DFT results

crystal	symmetry	case	functional	remark	result
FeMnB$_3$	Cmcm	-	DFT (r2SCAN)	-	Mn-projected ⟨ω$_{ph}$⟩ 224 cm⁻¹; Fe-projected ⟨ω$_{ph}$⟩ 239 cm⁻¹; B-projected ⟨ω$_{ph}$⟩ 613 cm⁻¹
TiLa$_3$As$_5$	P6$_3$/mcm	free carriers (electrons)	HSE06 + SOC	-	thermoelectric power (TEP) at 900 K with doping of 1e+18 per cubic centimetre 24 uV/K; thermoelectric power (TEP) at 900 K with doping of 1e+19 per cubic centimetre 24 uV/K; thermoelectric power (TEP) at 900 K with doping of 1e+20 per cubic centimetre 24 uV/K; thermoelectric power (TEP) at 900 K with doping of 1e+21 per cubic centimetre 26 uV/K
AgIn2AsS2	I-4m2	-	r2SCAN+rVV10	-	one-dimensional r.m.s. amplitude of vibration of silver atoms at 0 K 0.058 angstrom; one-dimensional r.m.s. amplitude of vibration of indium atoms at 0 K 0.043 angstrom; one-dimensional r.m.s. amplitude of vibration of arsenic atoms at 0 K 0.043 angstrom; one-dimensional r.m.s. amplitude of vibration of sulfur atoms at 0 K 0.055 angstrom
CrCa$_2$SbO$_6$	P2$_1$/c	-	r2SCAN+U	-	phonon cutoff frequency 759 cm⁻¹; mean phonon frequency 362 cm⁻¹; equivalent Debye temperature for the first phonon frequency moment 694 K; max. phononic bandgap width 77 cm⁻¹; zero-point energy 67.3 meV/atom; isochoric specific heat capacity (298 K) 0.546 J/g·K
UNa$_2$TeO$_7$	Ama2	free carriers (electrons)	HSE06 + SOC	The electrons are so heavy that they may hop rather than move in bands, which the calculation assumes	thermoelectric power (TEP) at 600 K with doping of 1e+18 per cubic centimetre -788 uV/K; thermoelectric power (TEP) at 600 K with doping of 1e+19 per cubic centimetre -589 uV/K; thermoelectric power (TEP) at 600 K with doping of 1e+20 per cubic centimetre -390 uV/K; thermoelectric power (TEP) at 600 K with doping of 1e+21 per cubic centimetre -189 uV/K
TmNaS$_2$	R$\bar{3}$m	for T = 300 K	DFT (r2SCAN)	-	median phonon MFP for thermal transport 20 nm; median speed of heat-carrying phonons 2.3 km s⁻¹; median lifetime of heat-carrying phonons 9.4 ps
Ti$_2$HfBa$_3$O$_9$	P$\bar{3}$m1	free carriers (electrons)	r2SCAN + SOC	-	thermoelectric power (TEP) at 300 K with doping of 1e+18 per cubic centimetre -616 uV/K; thermoelectric power (TEP) at 300 K with doping of 1e+19 per cubic centimetre -419 uV/K; thermoelectric power (TEP) at 300 K with doping of 1e+20 per cubic centimetre -233 uV/K; thermoelectric power (TEP) at 300 K with doping of 1e+21 per cubic centimetre -91 uV/K
Ca2Bi2O2Se3	C2/m	-	DFT (r2SCAN)	without LO-TO splitting	highest Γ-point phonon frequency 541 cm⁻¹
Nb$_2$Cu$_3$O$_8$	P$\bar{1}$	for T = 600 K	DFT (r2SCAN)	-	lattice thermal conductivity along the a axis 4.4 W/(m K); b-axis lattice thermal conductivity 4.3 W/(m K); lattice part of the thermal conductivity along c 3.0 W/(m K)
TiV7O12	P1	-	r2SCAN+U and HSE06	signs depend on the cell's orientation	piezoelectric stress coefficient e$_{11}$ 0.31 C/m²; piezoelectric stress coefficient e$_{12}$ -0.28 C/m²; piezoelectric stress coefficient e$_{13}$ 0.25 C/m²; piezoelectric stress coefficient e$_{14}$ -0.11 C/m²; piezoelectric stress coefficient e$_{15}$ 0.28 C/m²; piezoelectric stress coefficient e$_{16}$ -0.57 C/m²
In$_2$GeTe$_4$	I$\bar{4}$2m	free holes	HSE06 + SOC	-	thermoelectric power (TEP) at 900 K with doping of 1e+18 per cubic centimetre -66 uV/K; thermoelectric power (TEP) at 900 K with doping of 1e+19 per cubic centimetre 13 uV/K; thermoelectric power (TEP) at 900 K with doping of 1e+20 per cubic centimetre 242 uV/K; thermoelectric power (TEP) at 900 K with doping of 1e+21 per cubic centimetre 92 uV/K
CoSr$_3$ON$_2$	P4/mmm	-	DFT (r2SCAN)	-	one-dimensional r.m.s. amplitude of vibration of strontium atoms at 298 K 0.081 angstrom; one-dimensional r.m.s. amplitude of vibration of cobalt atoms at 298 K 0.085 angstrom; one-dimensional r.m.s. amplitude of vibration of oxygen atoms at 298 K 0.098 angstrom; one-dimensional r.m.s. amplitude of vibration of nitrogen atoms at 298 K 0.088 angstrom